{"compound": "t-phase ZrO2 (P42/nmc) with 3.12% Sr (cation-site basis) and 1.56% compensating O vacancies (O-site basis)", "system": "-2% biaxial strain relative to the polar phase's (001) plane, lowest-energy orientation for this phase, one Zr31SrO63 SQS cell", "method": "DFT (LDA)", "remark": "the same calculation in r2SCAN+rVV10 missed its lab check", "orientationally averaged static dielectric constant, clamped cell": 38.8, "static εr normal to the film (constant strain, C4 axis along the film normal)": 22.0, "smallest eigenvalue of the static εr tensor at zero strain change": 22.0, "intermediate principal static dielectric constant at constant strain": 42.8, "ε_max^S (static, largest principal value)": 51.6}
{"compound": "perovskite phase of CaHfO3", "system": "(001) film coherently strained by -2% in plane, P21/m, pseudocubic frame with a ≤ b, monodomain at 0 K and fixed strain", "method": "DFT (LDA)", "remark": "not checked against measurements", "⟨εs⟩": 26.7, "total (electronic + ionic) out-of-plane dielectric constant": 28.2, "total (electronic + ionic) dielectric constant along a": 19.2, "b-axis static k value": 32.6, "static dielectric constant along c": 28.2}
{"compound": "Ti-doped m-HfO2 (P21/c), 6.25 cat% Ti", "system": "-2% biaxial strain relative to the polar phase's (111) plane, lowest-energy orientation for this phase, one Hf30Ti2O64 SQS cell", "method": "r2SCAN+rVV10", "remark": "not checked against measurements; the monoclinic phase is strongly distorted", "orientationally averaged static dielectric constant, clamped cell": 21.3, "clamped out-of-plane static permittivity, long axis ≈55° and twofold axis ≈55° from the film normal, normal within its acute angle": 19.9, "average high-frequency dielectric constant ε∞": 4.67, "smallest eigenvalue of the static εr tensor at zero strain change": 15.1, "intermediate principal static dielectric constant at constant strain": 20.8, "ε_max^S (static, largest principal value)": 28.0}
{"compound": "ZrO2 in the polar orthorhombic Pca2_1 phase", "system": "(001) growth plane, 0% biaxial strain", "method": "DFT (r2SCAN)", "remark": "not checked against measurements", "orientationally averaged static dielectric constant, clamped cell": 25.8, "εzz^S (static, z along the film normal)": 27.6, "average high-frequency dielectric constant ε∞": 5.04, "κ along the long axis a (static, fixed strain)": 21.9, "static dielectric tensor component ε22 at constant strain": 28.1, "static dielectric constant along the polar c axis at fixed strain": 27.6}
{"compound": "N-substituted m-phase ZrO2 (P21/c) with an anion-site N fraction of 3.12% and a compensating O-vacancy fraction of 1.56%", "system": "epitaxially matched to polar-phase (111) at -2% in-plane biaxial strain, oriented to minimize its own energy, Zr32O61N2 cell", "method": "r2SCAN+rVV10", "remark": "not checked against measurements; the monoclinic phase is strongly distorted", "orientationally averaged static dielectric constant, clamped cell": 23.4, "clamped out-of-plane static permittivity, long axis ≈55° and twofold axis ≈55° from the film normal, normal within its acute angle": 23.4, "average high-frequency dielectric constant ε∞": 4.98, "smallest eigenvalue of the static εr tensor at zero strain change": 17.7, "intermediate principal static dielectric constant at constant strain": 23.5, "ε_max^S (static, largest principal value)": 29.0}
{"compound": "La–Al co-doped polar o-phase HfO2 (Pca2_1) with La on 6.25% and Al on 6.25% of cation sites, compensated by vacancies on 3.12% of O sites", "system": "zero pressure, one Hf28La2Al2O62 SQS", "method": "hybrid DFT (HSE06)", "remark": "the polar phase is strongly distorted", "orientationally averaged static dielectric constant, clamped cell": 24.5, "κ along the long axis a (static, fixed strain)": 19.0, "static dielectric tensor component ε22 at constant strain": 24.7, "static dielectric constant along the polar c axis at fixed strain": 29.7}
{"compound": "perovskite CaTiO3 with 1 substitutional Mg_Ti and 1 V_O in 8 formula units", "system": "minimum-energy configuration among those sampled, fully optimized, P1 symmetry, a ≤ b ≤ c in pseudocubic notation, monodomain, clamped-cell response at 0 K", "method": "DFT (LDA)", "remark": "the same calculation in r2SCAN+rVV10 missed its lab check; the cell is polar, so this may be a frozen ferroelectric's response; r2SCAN+rVV10 overestimates undoped CaTiO3's permittivity", "⟨εs⟩": 102, "total (electronic + ionic) dielectric constant along a": 77.0, "b-axis static k value": 110, "static dielectric constant along c": 120}
{"compound": "perovskite phase of SrZrO3", "system": "single-domain (001) film, 0% biaxial epitaxial strain, Pnma, apc ≤ bpc, at 0 K and constant strain", "method": "r2SCAN+rVV10 with PBEsol's Born charges and ε∞", "remark": "not checked against measurements", "⟨εs⟩": 34.6, "total (electronic + ionic) out-of-plane dielectric constant": 33.5, "total (electronic + ionic) dielectric constant along a": 33.2, "b-axis static k value": 37.0, "static dielectric constant along c": 33.5}
{"compound": "t-phase Hf0.5Zr0.5O2 (P42/nmc) with 12.5% Ga (cation-site basis) and 3.12% compensating O vacancies (O-site basis)", "system": "+2% biaxial strain relative to the polar phase's (001) plane, lowest-energy orientation for this phase, one Hf14Zr14Ga4O62 SQS cell", "method": "DFT (r2SCAN)", "remark": "the same calculation in r2SCAN+rVV10 missed its lab check; the tetragonal cell is distorted, and is tetragonal only on average", "orientationally averaged static dielectric constant, clamped cell": 27.1, "out-of-plane static dielectric constant (constant strain, c axis in plane)": 28.5, "smallest eigenvalue of the static εr tensor at zero strain change": 19.0, "intermediate principal static dielectric constant at constant strain": 27.9, "ε_max^S (static, largest principal value)": 34.3}
{"compound": "polar orthorhombic (Pca21) ZrO2 with Y on 3.12% of the cation sites and Nb on 3.12% of the cation sites", "system": "stress-free, one quasi-random Zr30YNbO64 cell", "method": "DFT (LDA)", "orientationally averaged static dielectric constant, clamped cell": 24.9, "κ along the long axis a (static, fixed strain)": 21.6, "static dielectric tensor component ε22 at constant strain": 27.2, "static dielectric constant along the polar c axis at fixed strain": 25.9}
{"compound": "Ti-doped polar orthorhombic Hf0.5Zr0.5O2 (Pca2₁) with Ti on 6.25% of cation sites", "system": "(111) film, in-plane biaxial strain +1%, a single quasi-random Hf15Zr15Ti2O64 configuration", "method": "DFT (r2SCAN)", "remark": "not checked against measurements", "orientationally averaged static dielectric constant, clamped cell": 27.1, "εzz^S (static, z along the film normal)": 26.4, "average high-frequency dielectric constant ε∞": 4.96, "κ along the long axis a (static, fixed strain)": 22.4, "static dielectric tensor component ε22 at constant strain": 29.5, "static dielectric constant along the polar c axis at fixed strain": 29.5}
{"compound": "Hf0.5Zr0.5O2:Sc (6.25 cat%) in the monoclinic P21/c phase with compensating V_O on 1.56% of sites", "system": "-1% biaxial strain relative to the polar phase's (001) plane, lowest-energy orientation for this phase, one Hf15Zr15Sc2O63 SQS cell", "method": "r2SCAN+rVV10", "remark": "not checked against measurements", "orientationally averaged static dielectric constant, clamped cell": 17.7, "static permittivity normal to the film at fixed strain, with its long axis along the film's normal and its twofold axis in the film's plane": 15.3, "average high-frequency dielectric constant ε∞": 4.72, "smallest eigenvalue of the static εr tensor at zero strain change": 15.0, "intermediate principal static dielectric constant at constant strain": 18.8, "ε_max^S (static, largest principal value)": 19.3}
{"compound": "polar orthorhombic (Pca21) Hf0.5Zr0.5O2 with Ba on 6.25% of the cation sites and compensating vacancies on 3.12% of the O sites", "system": "(001) film at +2% biaxial strain, one quasi-random Hf15Zr15Ba2O62 cell", "method": "DFT (r2SCAN)", "remark": "not checked against measurements", "orientationally averaged static dielectric constant, clamped cell": 28.1, "εzz^S (static, z along the film normal)": 30.6, "average high-frequency dielectric constant ε∞": 4.77, "κ along the long axis a (static, fixed strain)": 24.0, "static dielectric tensor component ε22 at constant strain": 29.7, "static dielectric constant along the polar c axis at fixed strain": 30.6}
{"compound": "tetragonal (P42/nmc) HfO2 with Sn on 6.25% of the cation sites", "system": "clamped to the polar phase's (111) plane at +2% biaxial strain, in its own lowest orientation, one quasi-random Hf30Sn2O64 cell", "method": "DFT (PBEsol)", "remark": "the same calculation in r2SCAN+rVV10 missed its lab check; the tetragonal cell is distorted, and is tetragonal only on average", "orientationally averaged static dielectric constant, clamped cell": 40.6, "clamped out-of-plane static dielectric constant, with the fourfold axis tilted about 55° from the normal": 27.1, "smallest eigenvalue of the static εr tensor at zero strain change": 18.3, "intermediate principal static dielectric constant at constant strain": 33.5, "ε_max^S (static, largest principal value)": 70.1}
{"compound": "anatase cell of 8 TiO2 units with 1 of its titanium atoms replaced by zirconium", "system": "(001) film at +2% biaxial strain, space group P2, the ideal anatase cell's axes a ≤ b, single domain at 0 K and fixed strain", "method": "r2SCAN+rVV10 with PBEsol's Born charges and ε∞", "remark": "this method missed its lab check; the cell is polar, so this may be a frozen ferroelectric's response", "⟨εs⟩": 65.1, "total (electronic + ionic) out-of-plane dielectric constant": 32.5, "total (electronic + ionic) dielectric constant along a": 81.3, "b-axis static k value": 81.3, "static dielectric constant along c": 32.6}
{"compound": "Zr-doped polar orthorhombic HfO2 (Pca2₁) with Zr on 50% of cation sites", "system": "zero pressure, one Hf16Zr16O64 SQS", "method": "DFT (PBEsol)", "orientationally averaged static dielectric constant, clamped cell": 24.2, "κ along the long axis a (static, fixed strain)": 21.3, "static dielectric tensor component ε22 at constant strain": 26.8, "static dielectric constant along the polar c axis at fixed strain": 24.6}
{"compound": "periodic (111) heterostructure of alternating SrTiO3 and SrZrO3 perovskite layers", "system": "alternating 1 and 3 cation layers, zero-stress cell, space group P21/c, pseudocubic axes a ≤ b ≤ c, single domain, 0 K, constant strain", "method": "r2SCAN+rVV10 with PBEsol's Born charges and ε∞", "remark": "not checked against measurements; omits the quantum motion that keeps real SrTiO3 non-polar", "⟨εs⟩": 51.5, "out-of-plane εs": 46.4, "total (electronic + ionic) dielectric constant along a": 52.5, "b-axis static k value": 51.0, "static dielectric constant along c": 51.0}
{"compound": "anatase TiO2:Zn (1 Zn replacing Ti, 1 O vacancy, 8-formula-unit cell)", "system": "lowest-energy ordering found, stress-free Cm structure, ideal anatase setting with a ≤ b, clamped single-domain response at 0 K", "method": "DFT (PBEsol)", "remark": "the same calculation in r2SCAN+rVV10 missed its lab check; the cell is polar, so this may be a frozen ferroelectric's response", "⟨εs⟩": 41.0, "total (electronic + ionic) dielectric constant along a": 39.2, "b-axis static k value": 57.4, "static dielectric constant along c": 26.3}
{"compound": "polar orthorhombic (Pca21) ZrO2 with Y on 12.5% of the cation sites, Ge on 6.25% of the cation sites and compensating vacancies on 3.12% of the O sites", "system": "stress-free, one quasi-random Zr26Y4Ge2O62 cell", "method": "DFT (r2SCAN)", "remark": "the polar phase is strongly distorted", "orientationally averaged static dielectric constant, clamped cell": 29.7, "κ along the long axis a (static, fixed strain)": 21.8, "static dielectric tensor component ε22 at constant strain": 27.6, "static dielectric constant along the polar c axis at fixed strain": 39.8}
{"compound": "polar orthorhombic (Pca21) ZrO2 with Si on 6.25% of the cation sites", "system": "(111) film at -1% biaxial strain, one quasi-random Zr30Si2O64 cell", "method": "DFT (r2SCAN)", "remark": "not checked against measurements; the polar phase is strongly distorted", "orientationally averaged static dielectric constant, clamped cell": 27.9, "εzz^S (static, z along the film normal)": 29.0, "average high-frequency dielectric constant ε∞": 4.90, "κ along the long axis a (static, fixed strain)": 19.7, "static dielectric tensor component ε22 at constant strain": 30.0, "static dielectric constant along the polar c axis at fixed strain": 34.2}
{"compound": "P21/c monoclinic phase of Hf0.5Zr0.5O2 with Y dopants on 3.12% of cation sites and Ta co-dopants on 3.12%", "system": "zero pressure, one Hf15Zr15YTaO64 SQS", "method": "DFT (LDA)", "orientationally averaged static dielectric constant, clamped cell": 18.7, "smallest eigenvalue of the static εr tensor at zero strain change": 15.2, "intermediate principal static dielectric constant at constant strain": 19.4, "ε_max^S (static, largest principal value)": 21.4}
{"compound": "monoclinic (P21/c) ZrO2 with La on 6.25% of the cation sites and Nb on 6.25% of the cation sites", "system": "stress-free, one quasi-random Zr28La2Nb2O64 cell", "method": "hybrid DFT (HSE06)", "orientationally averaged static dielectric constant, clamped cell": 21.5, "smallest eigenvalue of the static εr tensor at zero strain change": 17.5, "intermediate principal static dielectric constant at constant strain": 22.3, "ε_max^S (static, largest principal value)": 24.8}
{"compound": "La,Ge-codoped t-Hf0.5Zr0.5O2 (P42/nmc) with 12.5% La and 6.25% Ge on the cation sublattice and 3.12% of O sites vacant for charge compensation", "system": "zero pressure, one Hf13Zr13La4Ge2O62 SQS", "method": "DFT (PBEsol)", "remark": "the same calculation in r2SCAN+rVV10 missed its lab check; the tetragonal cell is distorted, and is tetragonal only on average; linear only in small fields", "orientationally averaged static dielectric constant, clamped cell": 37.5, "smallest eigenvalue of the static εr tensor at zero strain change": 26.1, "intermediate principal static dielectric constant at constant strain": 34.6, "ε_max^S (static, largest principal value)": 51.8}
{"compound": "tetragonal (P42/nmc) Hf0.5Zr0.5O2 with uncompensated O vacancies on 3.12% of the O sites", "system": "-2% biaxial strain relative to the polar phase's (111) plane, lowest-energy orientation for this phase, one Hf16Zr16O62 SQS cell", "method": "DFT (LDA)", "remark": "the same calculation in r2SCAN+rVV10 missed its lab check; linear only in small fields; functionals disagree widely", "orientationally averaged static dielectric constant, clamped cell": 59.9, "clamped out-of-plane static dielectric constant, with the fourfold axis tilted about 55° from the normal": 95.2, "smallest eigenvalue of the static εr tensor at zero strain change": 19.5, "intermediate principal static dielectric constant at constant strain": 37.0, "ε_max^S (static, largest principal value)": 123.1}
{"compound": "ZrO2:Be (3.12 cat%) in the monoclinic P21/c phase with compensating V_O on 1.56% of sites", "system": "0% biaxial strain relative to the polar phase's (001) plane, lowest-energy orientation for this phase, one Zr31BeO63 SQS cell", "method": "r2SCAN+rVV10", "remark": "not checked against measurements", "orientationally averaged static dielectric constant, clamped cell": 19.6, "static permittivity normal to the film at fixed strain, with its long axis along the film's normal and its twofold axis in the film's plane": 16.3, "average high-frequency dielectric constant ε∞": 4.83, "smallest eigenvalue of the static εr tensor at zero strain change": 16.1, "intermediate principal static dielectric constant at constant strain": 21.3, "ε_max^S (static, largest principal value)": 21.5}
{"compound": "monoclinic (P21/c) ZrO2 with Gd on 6.25% and Ce on 3.12% of cation sites and compensating vacancies on 1.56% of O sites", "system": "zero pressure, one Zr29Gd2CeO63 SQS", "method": "r2SCAN+rVV10", "orientationally averaged static dielectric constant, clamped cell": 20.5, "smallest eigenvalue of the static εr tensor at zero strain change": 17.2, "intermediate principal static dielectric constant at constant strain": 21.4, "ε_max^S (static, largest principal value)": 22.8}
{"compound": "monoclinic (P21/c) HfO2 with Sc on 12.5% of the cation sites and F on 6.25% of the anion sites", "system": "stress-free, one quasi-random Hf28Sc4O60F4 cell", "method": "DFT (PBEsol)", "orientationally averaged static dielectric constant, clamped cell": 17.5, "smallest eigenvalue of the static εr tensor at zero strain change": 14.9, "intermediate principal static dielectric constant at constant strain": 18.2, "ε_max^S (static, largest principal value)": 19.3}
{"compound": "t-phase HfO2 (P42/nmc) with 6.25% Be (cation-site basis) and 3.12% compensating O vacancies (O-site basis)", "system": "zero pressure, one Hf30Be2O62 SQS", "method": "r2SCAN+rVV10", "remark": "this method missed its lab check; the tetragonal cell is distorted, and is tetragonal only on average", "orientationally averaged static dielectric constant, clamped cell": 31.1, "smallest eigenvalue of the static εr tensor at zero strain change": 20.9, "intermediate principal static dielectric constant at constant strain": 28.9, "ε_max^S (static, largest principal value)": 43.4}
{"compound": "tetragonal (P42/nmc) Hf0.5Zr0.5O2 with Ge on 6.25% of the cation sites", "system": "clamped to the polar phase's (001) plane at +2% biaxial strain, in its own lowest orientation, one quasi-random Hf15Zr15Ge2O64 cell", "method": "DFT (r2SCAN)", "remark": "the same calculation in r2SCAN+rVV10 missed its lab check; the tetragonal cell is distorted, and is tetragonal only on average", "orientationally averaged static dielectric constant, clamped cell": 21.0, "out-of-plane static dielectric constant (constant strain, c axis in plane)": 23.9, "smallest eigenvalue of the static εr tensor at zero strain change": 16.6, "intermediate principal static dielectric constant at constant strain": 22.4, "ε_max^S (static, largest principal value)": 24.1}
{"compound": "tetragonal (P42/nmc) ZrO2 with Mg on 3.12% of the cation sites and compensating vacancies on 1.56% of the O sites", "system": "clamped to the polar phase's (111) plane at +2% biaxial strain, in its own lowest orientation, one quasi-random Zr31MgO63 cell", "method": "r2SCAN+rVV10", "remark": "this method missed its lab check; the tetragonal cell is distorted, and is tetragonal only on average", "orientationally averaged static dielectric constant, clamped cell": 39.4, "clamped out-of-plane static dielectric constant, with the fourfold axis tilted about 55° from the normal": 28.9, "smallest eigenvalue of the static εr tensor at zero strain change": 19.7, "intermediate principal static dielectric constant at constant strain": 37.5, "ε_max^S (static, largest principal value)": 61.0}
{"compound": "SrTiO3 (perovskite, 8 f.u. cell, 4 Ba in place of Sr)", "system": "one quasi-random cell, (001) film at +2% biaxial strain, space group Ama2, pseudocubic axes a ≤ b, single domain at 0 K and fixed strain", "method": "r2SCAN+rVV10 with PBEsol's Born charges and ε∞", "remark": "this method missed its lab check; for one orientation of the dopants; the cell is polar, so this may be a frozen ferroelectric's response; omits the quantum motion that keeps real SrTiO3 non-polar", "⟨εs⟩": 63.0, "total (electronic + ionic) out-of-plane dielectric constant": 108, "total (electronic + ionic) dielectric constant along a": 40.5, "b-axis static k value": 40.5, "static dielectric constant along c": 108}
{"compound": "monoclinic (P21/c) ZrO2 with La on 3.12% and Gd on 3.12% of cation sites and compensating vacancies on 1.56% of O sites", "system": "zero pressure, one Zr30LaGdO63 SQS", "method": "DFT (LDA)", "orientationally averaged static dielectric constant, clamped cell": 19.8, "smallest eigenvalue of the static εr tensor at zero strain change": 16.5, "intermediate principal static dielectric constant at constant strain": 20.8, "ε_max^S (static, largest principal value)": 22.1}